Simulation summary

Compound	Case	Functional	Remark	Result
HF adsorbate on a clean InAs(110) substrate	adsorbed as the whole molecule, 0.64 per square nanometre	r²SCAN+rVV10	-	shortest bond from adsorbate F to surface In 2.54 Å; largest change in F–H bond distance upon adsorption 0.037 Å
WF6 on amorphous InGaZnO4 with 6.9 OH/nm²	adsorbed as the whole molecule, 0.86 per square nanometre	r²SCAN+rVV10	one small patch, and a learned potential made the glass; the surface is metastable, as it has a lower form; a bond of the surface opens	shortest bond from adsorbate F to surface In 2.20 Å; shortest bond from adsorbate W to surface O 1.78 Å; minimum H-bond length, surface O-H···F (H···acceptor distance) 1.67 Å; largest change in W–F bond distance upon adsorption 0.222 Å
HF adsorbate on a clean InP(110) substrate	adsorbed as the whole molecule, 0.68 per square nanometre	r²SCAN+rVV10	-	shortest bond from adsorbate F to surface In 2.48 Å; largest change in F–H bond distance upon adsorption 0.051 Å